Calculated properties

r²SCAN+rVV10 run on cubic Ag3 Sb4 Y3 (I-43d) finished: bulk elastic modulus = 78 GPa